Calculated properties

When substitutional Fe on the Mn site (Fe_Mn) in quadruple perovskite CaCu3Mn4O12 (12.5% Fe doping) is calculated with r2SCAN+rVV10, the calculated HOMO-LUMO gap is 0.000 eV.